Task: estimate the r2SCAN result for monoclinic AlBaH4I (space group C2/m).
Answer: distance to the next valence band 0.31 eV

Task: estimate the r2SCAN result for monoclinic GaBaF5 (space group P2_1).
Answer: distance to the next valence band 0.00 eV

Task: estimate the r2SCAN+rVV10 result for Fr2LiAs (space group Cmcm).
Answer: distance to the next valence band 0.00 eV

Task: estimate the r2SCAN+rVV10 result for monoclinic Cs2Si2Se5 (space group C2/c).
Answer: distance to the next valence band 0.00 eV

Q: What does r2SCAN+rVV10 give for rhombohedral ordered Cd0.5Zn0.5Se (space group R3m)?
A: The distance to the next valence band is 0.00 eV.

Task: estimate the r2SCAN+rVV10 result for triclinic SnCsSe3 (space group P-1).
Answer: distance to the next valence band 0.25 eV

Task: estimate the r2SCAN+rVV10 result for orthorhombic TiRbCl5 (space group Imm2).
Answer: distance to the next valence band 0.21 eV

Q: What does r2SCAN give for orthorhombic WZn2CaN4 (space group Pmn2_1)?
A: The distance to the next valence band is 0.14 eV.

Task: estimate the r2SCAN result for olivine-type YNaGeO4.
Answer: distance to the next valence band 0.00 eV

Q: What does r2SCAN+rVV10 give for monoclinic NbCsS3 (space group P2_1/m)?
A: The distance to the next valence band is 0.15 eV.

Task: estimate the r2SCAN result for Na2UO4 (space group Pbca).
Answer: distance to the next valence band 0.00 eV

Q: What does r2SCAN give for monoclinic MoRaN3 (space group C2/m)?
A: The distance to the next valence band is 0.43 eV.

Q: What does r2SCAN+rVV10 give for FrAgCu2Cl4 (space group I222)?
A: The distance to the next valence band is 0.53 eV.

Q: What does r2SCAN give for CdZn(SCN)4 (space group I-4)?
A: The distance to the next valence band is 0.01 eV.

Q: What does r2SCAN give for hexagonal Rb2SiF6 (space group P6_3mc)?
A: The distance to the next valence band is 0.00 eV.

Task: estimate the r2SCAN+rVV10 result for rhombohedral TiTl3Sb3S8 (space group R-3m).
Answer: distance to the next valence band 0.02 eV